Simulation summary

At the r2SCAN+rVV10 level, the band of the skeletal bend at N bonded to two C and two Ga (mixed with the skeletal bend at Ga bonded to four N; rock of CH3 bonded to N; the higher in wavenumber of 2 such; one mode per cell) at the reacting site after the step Hf(NMe2)4 → Hf(NMe2)3* + NMe2* on bare GaN(10-10) (1.0 nm² cell) (remark: the product may have lower forms) shows a harmonic wavenumber of 515 cm-1 and a harmonic wavenumber with D in place of H of 437 cm-1.
At the ωB97M-V//ωB97X-D3(BJ) level, an intermediate of the gas-phase ligand exchange Cu(hfac)(vtms) + BH3 → CuH(vtms) + BH2OC(CF3)(CHC(CF3)(O)) (singlet, with both the old and the new bonds; hfac: hexafluoroacetylacetonate, vtms: vinyltrimethylsilane, SiC5H12) (remark: not checked against measurements) shows an enthalpy at 298 K relative to the separated reactants of -81.4 kJ/mol.
According to r2SCAN, 1.4×10²¹ cm⁻³ Cd-doped InAlP$_{2}$ (P-4m2 host, Al-site dopant fraction 12.5%) (ordered alloy, neutral dopants in a periodic supercell, undoped r2SCAN lattice parameters) (remark: not checked against measurements) has a change from spin-orbit coupling in the Fermi level's depth in the band (undoped host with as many holes in rigid bands) of 0.026 eV.
At the r2SCAN level, an O atom (neighbours In at 2.04 Å (which has 4 O), In at 2.05 Å (6 O), In at 2.10 Å (5 O)) in In-Ga-Zn oxide (amorphous, 3:1:1 metal atomic ratio) (defect-free, melt-quenched sample 6) (remark: not checked against measurements; a learned potential made the glass) shows an initial-state O 1s binding-energy shift (relative to its element's mean in the defect-free film) of 0.23 eV.
According to PBEsol on HSE06+D3(BJ) geometries, a Se vacancy with added 2 F (charge -2; 1.2 Å into the monolayer WSe2 from the interface; nearest its centre are F at 1.1 Å, F at 1.4 Å and W at 2.7 Å) in a stack of a-HfO$_{2}$ on monolayer WSe$_{2}$ (remark: atoms' shifts narrowly missed their lab check; one small model of the interface) has an initial-state Se 3d binding-energy shift caused by the defect (one atom 3.8 Å from the defect's centre) of -0.46 eV, an initial-state O 1s binding-energy shift caused by the defect (one atom 4.0 Å from the defect's centre) of -0.36 eV, an initial-state O 1s binding-energy shift caused by the defect (one atom 4.2 Å from the defect's centre) of -0.38 eV, an initial-state W 4f binding-energy shift caused by the defect (one atom 4.5 Å from the defect's centre) of -0.30 eV, an initial-state Hf 4f binding-energy shift caused by the defect (one atom 4.6 Å from the defect's centre) of -0.18 eV and an initial-state O 1s binding-energy shift caused by the defect (one atom 5.0 Å from the defect's centre) of -0.78 eV.
According to collision-limit rate theory on ωB97M-V//ωB97X-D3(BJ), the gas-phase ligand exchange between Zr(N(CH$_{3}$)$_{2}$)4 and AlH$_{3}$ yielding ZrH(N(CH$_{3}$)$_{2}$)3 and AlH$_{2}$(N(CH$_{3}$)$_{2}$) (remark: not checked against measurements; no saddle was found, and the real rate may be far lower; the pair may be trapped as a complex) has a log10 of an upper bound on the rate constant in cm³ molecule⁻¹ s⁻¹ (100 °C, high-pressure limit) of -9.4, a log10 of an upper bound on the rate constant in cm³ molecule⁻¹ s⁻¹ (200 °C, high-pressure limit) of -9.3, a log10 of an upper bound on the rate constant in cm³ molecule⁻¹ s⁻¹ (300 °C, high-pressure limit) of -9.3 and a log10 of an upper bound on the rate constant in cm³ molecule⁻¹ s⁻¹ (400 °C, high-pressure limit) of -9.3.
According to LAK on r2SCAN geometries, an O atom (bonded to 2 In and 1 Ga; to 3 In and 1 Ga without the defect; 2.98 Å from the defect) at an O vacancy holding one H (charge -1; as H on metal; the missing O was bonded to 3 In and 1 Ga; nearest metals Ga at 2.0 Å, In at 2.3 Å, In at 2.3 Å, In at 2.4 Å and Ga at 2.8 Å) in In-Ga-Zn oxide (amorphous, 2:3:1 metal atomic ratio) (remark: such values missed their lab check; a learned potential made the glass; it may ionize in a larger cell; metals trap two of the electrons, and in HSE06 such forms are almost never as stable as charge +1; includes a lasting rearrangement of the glass) has a quadrupole coupling C_Q of ¹⁷O of 4.79 MHz.
At the r2SCAN on HSE06 geometries level, $\mathrm{Ge_{Al}}$-$\mathrm{Si_{Al}}$ in corundum (aluminium oxide) (charge +1, spin 1/2, about C1 symmetry, nucleus: O with 3 Al at 1.84 to 1.94 Å and 1 Ge at 2.14 Å, 2.14 Å from the atom with the most spin) (remark: this charge is never the stable one) shows a quadrupole coupling eQVzz/h of ¹⁷O of 2.39 MHz and a net spin on the atom (in its Voronoi cell) of 0.078 electrons.